* delafossite CuInO2, tungsten dopant on a copper site, 1-in-7 replacement: SOGGA maximum local spin moment 0.514 μB
* V2MnBr6 (#12), two-dimensional crystal, 2-layer: DFT-r2SCAN (remark: not the ground state) maximum local spin moment 4.525 μB
* Cu3Nb2O8 (P-1), (001) surface, 11.5 Å film: DFT-HSE06 (remark: not the ground state) maximum local spin moment 0.757 μB
* LiMnPO4 (Cmcm): vdW-DF2 (remark: not the ground state) maximum local spin moment 4.530 μB [observed: LiMnPO4 (olivine, Pnma): ordered moment 5.2 μB (for Mn, neutron diffraction)]
* (110) Cs2TlRuF6 surface (#225), 6.5-Å-thick slab: r2SCAN+D3(BJ)-ATM maximum local spin moment 0.698 μB
* NiC2O4 (#14): DFT-r2SCAN (remark: not the ground state) maximum local spin moment 1.710 μB
* La2FePdO6 (R-3), (11-20) surface, 11.3 Å film: HISS (remark: not the ground state) maximum local spin moment 4.046 μB
* (111) Cs2NpBr6 surface (#225), 19.0-Å-thick slab: HISS maximum local spin moment 2.937 μB
* MgNi3F8 (R-3m): r2SCAN+rVV10 maximum local spin moment 1.752 μB
* (100) PuOBr surface (#129), 8.1-Å-thick slab: DFT-HSE06 maximum local spin moment 4.331 μB
* BiMnO3 (Pnma), (001) surface, 10.8 Å film: r2SCAN+rVV10 maximum local spin moment 3.465 μB
* MoI3 (#59), tellurium dopant on an iodine site (site 2 of 4), 1-in-24 replacement: N12 (remark: doubtful: the cell may not be fully relaxed) maximum local spin moment 1.876 μB
* CrSeI (#59): DFT (LDA) maximum local spin moment 2.921 μB
* (10-10) Cs2LiCrBr6 surface (#164), 6.4-Å-thick slab: PBEsol+SOC maximum local spin moment 2.918 μB, largest orbital moment magnitude on any atom 0.022 μB
* orthorhombic LaYO3 (#62), strontium dopant on an yttrium site, 1-in-8 replacement: DFT-HSE06 (remark: doubtful: the run may have ended in a false, metastable or unconverged electronic or spin state) maximum local spin moment 0.202 μB
* calcite-type MnCO3: DFT-PBEsol maximum local spin moment 4.124 μB [observed: ordered moment 5 μB (calcite, for Mn)]
* CsOsF6 (R-3m): DFT-PBEsol maximum local spin moment 2.074 μB
* MgC2 (P42/mnm), Nb substituting for Mg, 1 in 16: DFT-HSE06 (remark: doubtful: the result may have an error that comes from the set-up or the analysis) maximum local spin moment 0.510 μB
* Rb4IrO4 (#12): HSE03 maximum local spin moment 1.425 μB
* Mn7Co (Fm-3m), Ga substituting for Co, 1 in 4: DFT-r2SCAN (remark: doubtful) maximum local spin moment 2.628 μB
* NpOI (#129), two-dimensional crystal, 2-layer: rVV10+SOC maximum local spin moment 3.604 μB, largest orbital moment magnitude on any atom 2.891 μB
* Li2BaAs2 (#139), magnesium dopant on a lithium site, 1-in-18 replacement: TASK maximum local spin moment 0.026 μB
* (100) Mg4MnSTe4 surface (#82), 19.7-Å-thick slab: DFT-r2SCAN maximum local spin moment 4.441 μB
* HfVO4 (P21/c), (001) surface, 14.6 Å film: HISS maximum local spin moment 1.669 μB